r2SCAN-D4//ωB97X-D3(BJ) run on the gas-phase dissociative ionization e⁻ + GeF4(OMe2) → GeF3(OMe2)⁺ + F + 2 e⁻ (remark: not checked against measurements) finished: thermochemical threshold at 0 K = 12.28 eV
r2SCAN-D4//ωB97X-D3(BJ) run on electron-attachment-induced H2O loss from gas-phase SnF4(OH2) giving SnF4⁻ (remark: not checked against measurements) finished: thermochemical threshold at 0 K = -1.79 eV
r2SCAN-D4//ωB97X-D3(BJ) run on the gas-phase dissociative electron attachment e⁻ + FeBr(CO)4 → Fe(CO)4⁻ + Br (remark: not checked against measurements) finished: thermochemical threshold at 0 K = 0.08 eV
B2GP-PLYP-D3(BJ)//ωB97X-D3(BJ) run on dissociative electron attachment to gas-phase La(SH) giving La⁻ + SH (remark: not checked against measurements; an atom's spin-orbit lowering may be too small) finished: thermochemical threshold at 0 K = 3.62 eV
B2GP-PLYP-D3(BJ)//ωB97X-D3(BJ) run on gas-phase dissociative electron attachment e⁻ + GeCl2(OiPr) → GeCl(OiPr) + Cl⁻ (remark: not checked against measurements) finished: thermochemical threshold at 0 K = -1.69 eV
PBE0-D3(BJ)//ωB97X-D3(BJ) run on the gas-phase dissociative electron attachment e⁻ + W(CO)5(NCMe) → W(CO)5⁻ + MeCN, NCMe: acetonitrile (remark: not checked against measurements) finished: thermochemical threshold at 0 K = -0.71 eV
r2SCAN-D4//ωB97X-D3(BJ) run on gas-phase dissociative electron attachment e⁻ + AuCl(CNMe) → AuCl + CNMe⁻ (as loosely held pieces), CNMe: methyl isocyanide (remark: not checked against measurements) finished: thermochemical threshold at 0 K = 3.24 eV
r2SCAN-D4//ωB97X-D3(BJ) run on reaction WS3(g) + e⁻ → WS2⁻(g) + S(g) (remark: not checked against measurements) finished: thermochemical threshold at 0 K = 2.44 eV
CCSD(T)//ωB97X-D3(BJ) run on process TiHCl3(g) + e⁻ → TiCl3(g) + H⁺(g) + 2e⁻ (remark: not checked against measurements; some of this molecule's thresholds have a large triples correction) finished: thermochemical threshold at 0 K = 15.86 eV
PBE0-D3(BJ)//ωB97X-D3(BJ) run on gas-phase ion-pair formation e⁻ + GaH(OiPr) → Ga(OiPr)⁺ + H⁻ + e⁻ (remark: not checked against measurements) finished: thermochemical threshold at 0 K = 9.11 eV
r2SCAN-D4//ωB97X-D3(BJ) run on gas-phase dissociative electron attachment e⁻ + nOctSH → CH3CH2CH2CH2CH2CH2CH2CHSH + H⁻, parent molecule: 1-octanethiol (remark: not checked against measurements) finished: thermochemical threshold at 0 K = 3.04 eV
r2SCAN-D4//ωB97X-D3(BJ) run on ionizing electron–CH3CF3 collision in the gas phase that yields the CF3 cation, a neutral CH3 fragment and 2 free electrons, parent molecule: 1,1,1-trifluoroethane finished: thermochemical threshold at 0 K = 13.13 eV
r2SCAN-D4//ωB97X-D3(BJ) run on Cl-atom loss on electron ionization of gaseous W(CF3)Cl5 (products: W(CF3)Cl4⁺ + Cl + 2 e⁻) (remark: not checked against measurements) finished: thermochemical threshold at 0 K = 10.64 eV
r2SCAN-D4//ωB97X-D3(BJ) run on the gas-phase ion-pair formation e⁻ + GeMe2Cl2 → GeMeCl2⁻ + CH3⁺ + e⁻ (remark: not checked against measurements) finished: thermochemical threshold at 0 K = 10.48 eV
B2GP-PLYP-D3(BJ)//ωB97X-D3(BJ) run on process GaCl(OH)2(g) + e⁻ → Ga(OH)2(g) + Cl⁺(g) + 2e⁻ (remark: not checked against measurements) finished: thermochemical threshold at 0 K = 17.14 eV
r2SCAN-D4//ωB97X-D3(BJ) run on the gas-phase dissociative ionization e⁻ + SrMe2 → SrMe⁺ + CH3 + 2 e⁻ (remark: not checked against measurements) finished: thermochemical threshold at 0 K = 6.90 eV
ωB97M-V//ωB97X-D3(BJ) run on gas-phase dissociative ionization e⁻ + ZrCl3(dmp) → ZrCl2(dmp)⁺ + Cl + 2 e⁻, dmp: 3-dimethylaminopropyl (remark: not checked against measurements) finished: thermochemical threshold at 0 K = 10.56 eV
CCSD(T)//ωB97X-D3(BJ) run on F-atom loss on electron ionization of gaseous C2F5Cl (products: CF2ClCF2⁺ + F + 2 e⁻), parent molecule: chloropentafluoroethane finished: thermochemical threshold at 0 K = 14.29 eV
r2SCAN-D4//ωB97X-D3(BJ) run on the gas-phase dissociative ionization e⁻ + AlH3(NMe3) → AlH2(NMe3)⁺ + H + 2 e⁻ (remark: not checked against measurements) finished: thermochemical threshold at 0 K = 8.96 eV
B2GP-PLYP-D3(BJ)//ωB97X-D3(BJ) run on gas-phase dissociative electron attachment e⁻ + InMeCl2 → InMeCl + Cl⁻ (remark: not checked against measurements) finished: thermochemical threshold at 0 K = 0.37 eV
ωB97M-V//ωB97X-D3(BJ) run on gas-phase dissociative ionization e⁻ + GeEt2Cl2 → GeEtCl2 + C2H5⁺ + 2 e⁻ (remark: not checked against measurements) finished: thermochemical threshold at 0 K = 11.20 eV
B2GP-PLYP-D3(BJ)//ωB97X-D3(BJ) run on the gas-phase dissociative electron attachment e⁻ + Sn(dmamp) → Sn + dmamp⁻, dmamp: 1-dimethylamino-2-methyl-2-propoxo (remark: not checked against measurements; an atom's spin-orbit lowering may be too small) finished: thermochemical threshold at 0 K = 1.94 eV
B2GP-PLYP-D3(BJ)//ωB97X-D3(BJ) run on electron-impact fragmentation of PbOF2 gas into the cation PbF2⁺ and the atomic anion O⁻ (remark: not checked against measurements) finished: thermochemical threshold at 0 K = 10.58 eV
r2SCAN-D4//ωB97X-D3(BJ) run on the gas-phase dissociative electron attachment e⁻ + MeCHO → HCO⁻ + CH3, parent molecule: acetaldehyde (remark: not checked against measurements) finished: thermochemical threshold at 0 K = 3.11 eV
CCSD(T)//ωB97X-D3(BJ) run on gas-phase dissociative ionization e⁻ + Te(vinyl)Cl → TeCl⁺ + C2H3 + 2 e⁻ (remark: not checked against measurements) finished: thermochemical threshold at 0 K = 11.45 eV
ωB97M-V//ωB97X-D3(BJ) run on gas-phase dissociative ionization e⁻ + Rh(dmae) → Rh + dmae⁺ (rearranged) + 2 e⁻, dmae: 2-dimethylaminoethoxo (remark: not checked against measurements; a ground state's spin is unsure; spin-contaminated; an atom's spin-orbit lowering may be too small) finished: thermochemical threshold at 0 K = 8.25 eV
CCSD(T)//ωB97X-D3(BJ) run on ion-pair production in the gas phase (e + [LiI]2 → LiI⁺ + LiI⁻ + e) (remark: not checked against measurements) finished: thermochemical threshold at 0 K = 9.32 eV
B2GP-PLYP-D3(BJ)//ωB97X-D3(BJ) run on gas-phase ion-pair formation e⁻ + RuCpCl(CO)2 → RuCp(CO)2⁺ + Cl⁻ + e⁻ (remark: not checked against measurements) finished: thermochemical threshold at 0 K = 6.72 eV
r2SCAN-D4//ωB97X-D3(BJ) run on the gas-phase dissociative ionization e⁻ + GaMe2(OPh) → GaMe2 + OPh⁺ + 2 e⁻ (remark: not checked against measurements) finished: thermochemical threshold at 0 K = 12.07 eV
r2SCAN-D4//ωB97X-D3(BJ) run on electron-impact fragmentation of SF4Br gas into the cation SF3Br⁺ and the atomic anion F⁻ (remark: not checked against measurements; a species has a lower, rearranged form; the neutral has a lower form) finished: thermochemical threshold at 0 K = 8.37 eV
ωB97M-V//ωB97X-D3(BJ) run on gas-phase ion-pair formation e⁻ + 4-FC6H4NH2 → C6H5FN⁺ (SMILES [NH]c1ccc(F)cc1) + H⁻ + e⁻, parent molecule: 4-fluoroaniline (remark: not checked against measurements) finished: thermochemical threshold at 0 K = 10.92 eV
PBE0-D3(BJ)//ωB97X-D3(BJ) run on gas-phase dissociative electron attachment e⁻ + SiMe3(OH) → SiMe2(OH)⁻ + CH3 (remark: not checked against measurements) finished: thermochemical threshold at 0 K = 3.04 eV